crystal & system & functional & remark & per-cell infrared absorption intensity for light polarized normal to the surface [km/mol] \\
\hline
α-cristobalite SiO2(101) surface with 4.9 single silanol groups per nm² & band of the O-H stretch of weakly hydrogen-bonded OH bonded to Si (one mode per cell) at the reacting site before the step O-HfBr3* + H2S → O-HfBr2(SH)* + HBr (earlier: HfBr4 binds at O-H and loses Br as HBr), 1.6 nm² cell & r2SCAN+rVV10 & not checked against measurements & 120 \\